DFT results

r²SCAN gives tetragonal ZrFeZn5 in No. 123 a density of states within about 0.2 eV of the Fermi energy of 0.542 states/eV per atom, a spin polarization near E_F of -32.34 % and a largest local spin magnetic moment μ_spin of 2.703 μ_B.
HSE06 predicts that orthorhombic C2Si3 in No. 74 (at 3 GPa) has a calculated energy gap of 0.00 eV.
optB86b-vdW gives orthorhombic Pt2CoPdNi4Si4 in No. 38 (+0.5% biaxial strain in the (001) plane) a calculated energy gap of 0.00 eV.
MACE-MPA-0 (machine-learned potential) gives rhombohedral ZrNb3CrN5 in No. 160 a lowest zone-center optical phonon frequency (negative if imaginary) of 78.49 1/cm.